Computed values

Within LDA, In$_2$Al$_2$PAs$_3$ in R3m is found to have a hole eff. mass (directional harmonic avg.) of 0.132 m0.